gaseous GeMe(CF3), name: methyl(trifluoromethyl)germanium | binary-encounter-Bethe (BEB) theory on Hartree-Fock orbitals with an ωB97M-V threshold (remark: not checked against measurements) | 10 eV total electron ionisation (EI) cross-section: 0.120 Å² | 12 eV total electron ionisation (EI) cross-section: 0.511 Å² | 15 eV total electron ionisation (EI) cross-section: 1.22 Å² | 20 eV total electron ionisation (EI) cross-section: 2.81 Å² | 30 eV total electron ionisation (EI) cross-section: 5.94 Å² | 50 eV total electron ionisation (EI) cross-section: 8.95 Å²
gaseous Sb(vinyl)3, name: trivinylantimony | binary-encounter-Bethe (BEB) theory on Hartree-Fock orbitals with an ωB97M-V threshold (remark: not checked against measurements) | 10 eV total electron ionisation (EI) cross-section: 0.417 Å² | 12 eV total electron ionisation (EI) cross-section: 1.70 Å² | 15 eV total electron ionisation (EI) cross-section: 4.13 Å² | 20 eV total electron ionisation (EI) cross-section: 8.22 Å² | 30 eV total electron ionisation (EI) cross-section: 14.1 Å² | 50 eV total electron ionisation (EI) cross-section: 18.5 Å²
gaseous Ta(NtBu)F2, name: (tert-butylimido)difluorotantalum | binary-encounter-Bethe (BEB) theory on Hartree-Fock orbitals with an ωB97M-V threshold (remark: not checked against measurements; Hartree-Fock's electronic state may differ from DFT's) | 10 eV total electron ionisation (EI) cross-section: 0.178 Å² | 12 eV total electron ionisation (EI) cross-section: 0.686 Å² | 15 eV total electron ionisation (EI) cross-section: 1.92 Å² | 20 eV total electron ionisation (EI) cross-section: 5.39 Å² | 30 eV total electron ionisation (EI) cross-section: 11.2 Å² | 50 eV total electron ionisation (EI) cross-section: 16.3 Å²
gaseous SiH2I2, name: diiodosilane | binary-encounter-Bethe (BEB) theory on Hartree-Fock orbitals with an ωB97M-V threshold (remark: not checked against measurements) | 10 eV total electron ionisation (EI) cross-section: 0.0919 Å² | 12 eV total electron ionisation (EI) cross-section: 1.29 Å² | 15 eV total electron ionisation (EI) cross-section: 3.83 Å² | 20 eV total electron ionisation (EI) cross-section: 7.55 Å² | 30 eV total electron ionisation (EI) cross-section: 11.7 Å² | 50 eV total electron ionisation (EI) cross-section: 14.1 Å²
gaseous nPrNH2, name: propylamine | binary-encounter-Bethe (BEB) theory on Hartree-Fock orbitals with an ωB97M-V threshold (remark: not checked against measurements) | 10 eV total electron ionisation (EI) cross-section: 0.0801 Å² | 12 eV total electron ionisation (EI) cross-section: 0.340 Å² | 15 eV total electron ionisation (EI) cross-section: 1.09 Å² | 20 eV total electron ionisation (EI) cross-section: 3.32 Å² | 30 eV total electron ionisation (EI) cross-section: 6.85 Å² | 50 eV total electron ionisation (EI) cross-section: 9.94 Å²
gaseous SiHClBrI, name: bromochloroiodosilane | binary-encounter-Bethe (BEB) theory on Hartree-Fock orbitals with an ωB97M-V threshold (remark: not checked against measurements) | 10 eV total electron ionisation (EI) cross-section: 0.00214 Å² | 12 eV total electron ionisation (EI) cross-section: 0.651 Å² | 15 eV total electron ionisation (EI) cross-section: 2.81 Å² | 20 eV total electron ionisation (EI) cross-section: 6.69 Å² | 30 eV total electron ionisation (EI) cross-section: 11.4 Å² | 50 eV total electron ionisation (EI) cross-section: 14.6 Å²
gaseous Ir(NH2)2, name: diamidoiridium | binary-encounter-Bethe (BEB) theory on Hartree-Fock orbitals with an ωB97M-V threshold (remark: not checked against measurements; Hartree-Fock's electronic state may differ from DFT's) | 10 eV total electron ionisation (EI) cross-section: 0.334 Å² | 12 eV total electron ionisation (EI) cross-section: 1.01 Å² | 15 eV total electron ionisation (EI) cross-section: 2.55 Å² | 20 eV total electron ionisation (EI) cross-section: 4.94 Å² | 30 eV total electron ionisation (EI) cross-section: 8.26 Å² | 50 eV total electron ionisation (EI) cross-section: 10.9 Å²
gaseous SiF2Cl, name: chlorodifluorosilyl radical | binary-encounter-Bethe (BEB) theory on Hartree-Fock orbitals with an ωB97M-V threshold (remark: not checked against measurements) | 10 eV total electron ionisation (EI) cross-section: 0.00917 Å² | 12 eV total electron ionisation (EI) cross-section: 0.164 Å² | 15 eV total electron ionisation (EI) cross-section: 0.562 Å² | 20 eV total electron ionisation (EI) cross-section: 1.71 Å² | 30 eV total electron ionisation (EI) cross-section: 4.00 Å² | 50 eV total electron ionisation (EI) cross-section: 6.19 Å²
gaseous SiMeI3, name: triiodo(methyl)silane | binary-encounter-Bethe (BEB) theory on Hartree-Fock orbitals with an ωB97M-V threshold (remark: not checked against measurements) | 10 eV total electron ionisation (EI) cross-section: 0.145 Å² | 12 eV total electron ionisation (EI) cross-section: 1.87 Å² | 15 eV total electron ionisation (EI) cross-section: 5.54 Å² | 20 eV total electron ionisation (EI) cross-section: 10.9 Å² | 30 eV total electron ionisation (EI) cross-section: 17.0 Å² | 50 eV total electron ionisation (EI) cross-section: 20.7 Å²
gaseous GaMe2(CH2Ph), name: (benzyl)dimethylgallium | binary-encounter-Bethe (BEB) theory on Hartree-Fock orbitals with an ωB97M-V threshold (remark: not checked against measurements) | 10 eV total electron ionisation (EI) cross-section: 0.610 Å² | 12 eV total electron ionisation (EI) cross-section: 1.70 Å² | 15 eV total electron ionisation (EI) cross-section: 3.81 Å² | 20 eV total electron ionisation (EI) cross-section: 9.00 Å² | 30 eV total electron ionisation (EI) cross-section: 16.5 Å² | 50 eV total electron ionisation (EI) cross-section: 22.7 Å²
gaseous SiH(NMe2), name: (dimethylamido)hydridosilicon | binary-encounter-Bethe (BEB) theory on Hartree-Fock orbitals with an ωB97M-V threshold (remark: not checked against measurements) | 10 eV total electron ionisation (EI) cross-section: 0.476 Å² | 12 eV total electron ionisation (EI) cross-section: 1.25 Å² | 15 eV total electron ionisation (EI) cross-section: 2.44 Å² | 20 eV total electron ionisation (EI) cross-section: 4.94 Å² | 30 eV total electron ionisation (EI) cross-section: 8.49 Å² | 50 eV total electron ionisation (EI) cross-section: 11.2 Å²
gaseous AlMe2(SH), name: dimethyl(sulfanyl)aluminium | binary-encounter-Bethe (BEB) theory on Hartree-Fock orbitals with an ωB97M-V threshold (remark: not checked against measurements) | 10 eV total electron ionisation (EI) cross-section: 0.0356 Å² | 12 eV total electron ionisation (EI) cross-section: 0.662 Å² | 15 eV total electron ionisation (EI) cross-section: 2.07 Å² | 20 eV total electron ionisation (EI) cross-section: 5.41 Å² | 30 eV total electron ionisation (EI) cross-section: 9.57 Å² | 50 eV total electron ionisation (EI) cross-section: 12.6 Å²
gaseous BBr3(PMe3), name: tribromo(trimethylphosphine)boron | binary-encounter-Bethe (BEB) theory on Hartree-Fock orbitals with an ωB97M-V threshold (remark: not checked against measurements) | 10 eV total electron ionisation (EI) cross-section: 0.136 Å² | 12 eV total electron ionisation (EI) cross-section: 1.62 Å² | 15 eV total electron ionisation (EI) cross-section: 4.79 Å² | 20 eV total electron ionisation (EI) cross-section: 10.7 Å² | 30 eV total electron ionisation (EI) cross-section: 18.6 Å² | 50 eV total electron ionisation (EI) cross-section: 24.6 Å²
gaseous Hf(SiMe3)Cl3, name: trichloro(trimethylsilyl)hafnium | binary-encounter-Bethe (BEB) theory on Hartree-Fock orbitals with an ωB97M-V threshold (remark: not checked against measurements; Hartree-Fock's electronic state may differ from DFT's) | 10 eV total electron ionisation (EI) cross-section: 0.295 Å² | 12 eV total electron ionisation (EI) cross-section: 0.762 Å² | 15 eV total electron ionisation (EI) cross-section: 2.85 Å² | 20 eV total electron ionisation (EI) cross-section: 9.04 Å² | 30 eV total electron ionisation (EI) cross-section: 17.1 Å² | 50 eV total electron ionisation (EI) cross-section: 23.4 Å²
gaseous C6H5Br, name: bromobenzene | binary-encounter-Bethe (BEB) theory on Hartree-Fock orbitals with an ωB97M-V threshold (remark: not checked against measurements) | 10 eV total electron ionisation (EI) cross-section: 0.238 Å² | 12 eV total electron ionisation (EI) cross-section: 1.04 Å² | 15 eV total electron ionisation (EI) cross-section: 2.83 Å² | 20 eV total electron ionisation (EI) cross-section: 6.20 Å² | 30 eV total electron ionisation (EI) cross-section: 11.1 Å² | 50 eV total electron ionisation (EI) cross-section: 15.2 Å²
gaseous SiCl2(CO), name: carbonyldichlorosilicon | binary-encounter-Bethe (BEB) theory on Hartree-Fock orbitals with an ωB97M-V threshold (remark: not checked against measurements) | 10 eV total electron ionisation (EI) cross-section: 0.0737 Å² | 12 eV total electron ionisation (EI) cross-section: 0.480 Å² | 15 eV total electron ionisation (EI) cross-section: 1.69 Å² | 20 eV total electron ionisation (EI) cross-section: 4.35 Å² | 30 eV total electron ionisation (EI) cross-section: 8.20 Å² | 50 eV total electron ionisation (EI) cross-section: 11.3 Å²
gaseous SeHPh, name: hydrido(phenyl)selenium | binary-encounter-Bethe (BEB) theory on Hartree-Fock orbitals with an ωB97M-V threshold (remark: not checked against measurements) | 10 eV total electron ionisation (EI) cross-section: 0.566 Å² | 12 eV total electron ionisation (EI) cross-section: 1.57 Å² | 15 eV total electron ionisation (EI) cross-section: 3.47 Å² | 20 eV total electron ionisation (EI) cross-section: 7.02 Å² | 30 eV total electron ionisation (EI) cross-section: 12.1 Å² | 50 eV total electron ionisation (EI) cross-section: 16.1 Å²
gaseous Se(OH)(OiPr), name: hydroxo(isopropoxo)selenium | binary-encounter-Bethe (BEB) theory on Hartree-Fock orbitals with an ωB97M-V threshold (remark: not checked against measurements) | 10 eV total electron ionisation (EI) cross-section: 0.283 Å² | 12 eV total electron ionisation (EI) cross-section: 0.711 Å² | 15 eV total electron ionisation (EI) cross-section: 1.76 Å² | 20 eV total electron ionisation (EI) cross-section: 4.68 Å² | 30 eV total electron ionisation (EI) cross-section: 9.31 Å² | 50 eV total electron ionisation (EI) cross-section: 13.4 Å²
gaseous Al(O)H, name: hydridooxoaluminium | binary-encounter-Bethe (BEB) theory on Hartree-Fock orbitals with an ωB97M-V threshold (remark: not checked against measurements) | 10 eV total electron ionisation (EI) cross-section: 0.0200 Å² | 12 eV total electron ionisation (EI) cross-section: 0.438 Å² | 15 eV total electron ionisation (EI) cross-section: 1.21 Å² | 20 eV total electron ionisation (EI) cross-section: 2.51 Å² | 30 eV total electron ionisation (EI) cross-section: 4.13 Å² | 50 eV total electron ionisation (EI) cross-section: 5.31 Å²
gaseous Y(SH)3, name: tris(sulfanyl)yttrium | binary-encounter-Bethe (BEB) theory on Hartree-Fock orbitals with an ωB97M-V threshold (remark: not checked against measurements; Hartree-Fock's electronic state may differ from DFT's) | 10 eV total electron ionisation (EI) cross-section: 0.0314 Å² | 12 eV total electron ionisation (EI) cross-section: 1.31 Å² | 15 eV total electron ionisation (EI) cross-section: 4.03 Å² | 20 eV total electron ionisation (EI) cross-section: 8.24 Å² | 30 eV total electron ionisation (EI) cross-section: 12.9 Å² | 50 eV total electron ionisation (EI) cross-section: 16.0 Å²
gaseous SbClBr, name: bromochloroantimony | binary-encounter-Bethe (BEB) theory on Hartree-Fock orbitals with an ωB97M-V threshold (remark: not checked against measurements) | 10 eV total electron ionisation (EI) cross-section: 0.265 Å² | 12 eV total electron ionisation (EI) cross-section: 0.755 Å² | 15 eV total electron ionisation (EI) cross-section: 2.59 Å² | 20 eV total electron ionisation (EI) cross-section: 5.58 Å² | 30 eV total electron ionisation (EI) cross-section: 9.09 Å² | 50 eV total electron ionisation (EI) cross-section: 11.4 Å²
gaseous Sb(OEt)3, name: triethoxoantimony | binary-encounter-Bethe (BEB) theory on Hartree-Fock orbitals with an ωB97M-V threshold (remark: not checked against measurements) | 10 eV total electron ionisation (EI) cross-section: 0.0755 Å² | 12 eV total electron ionisation (EI) cross-section: 0.409 Å² | 15 eV total electron ionisation (EI) cross-section: 2.08 Å² | 20 eV total electron ionisation (EI) cross-section: 6.87 Å² | 30 eV total electron ionisation (EI) cross-section: 14.7 Å² | 50 eV total electron ionisation (EI) cross-section: 21.7 Å²
gaseous TiCl3(NEtMe), name: trichloro(ethylmethylamido)titanium | binary-encounter-Bethe (BEB) theory on Hartree-Fock orbitals with an ωB97M-V threshold (remark: not checked against measurements; Hartree-Fock's electronic state may differ from DFT's) | 10 eV total electron ionisation (EI) cross-section: 0.0883 Å² | 12 eV total electron ionisation (EI) cross-section: 0.359 Å² | 15 eV total electron ionisation (EI) cross-section: 2.04 Å² | 20 eV total electron ionisation (EI) cross-section: 6.96 Å² | 30 eV total electron ionisation (EI) cross-section: 14.0 Å² | 50 eV total electron ionisation (EI) cross-section: 20.1 Å²
gaseous TeH(SMe), name: hydrido(methanethiolato)tellurium | binary-encounter-Bethe (BEB) theory on Hartree-Fock orbitals with an ωB97M-V threshold (remark: not checked against measurements) | 10 eV total electron ionisation (EI) cross-section: 0.471 Å² | 12 eV total electron ionisation (EI) cross-section: 1.54 Å² | 15 eV total electron ionisation (EI) cross-section: 3.40 Å² | 20 eV total electron ionisation (EI) cross-section: 6.30 Å² | 30 eV total electron ionisation (EI) cross-section: 9.87 Å² | 50 eV total electron ionisation (EI) cross-section: 12.1 Å²